Computed values

| crystal | system | method | remark | result |
|---|---|---|---|---|
| freestanding (010)-oriented antipolar Pbca ZrO2 thin film with a thickness of 6 cation layers | indexed using lattice parameters 10.1, 5.3 and 5.1 Å, applied biaxial strain of -3%, nothing adsorbed | r2SCAN+rVV10 | not checked against measurements; the k-mesh can miss a band edge | ionisation energy I (mean of top and bottom faces) 7.86 eV; electron affinity E_vac − EC (avg. of both sides) 3.71 eV; computed energy band gap (counting any surface states) 4.15 eV |
| a free-standing (111) film of 5 cation layers cut from monoclinic (P21/c) Hf0.5Zr0.5O2 | Hf and Zr in alternate planes, 2×1 cell, bare | one-shot HSE06 on r2SCAN+rVV10 orbitals and geometries | this method missed its lab check; the k-mesh can miss a band edge | depth of the bulk valence band maximum below the average of the two surface vacuum levels 8.00 eV |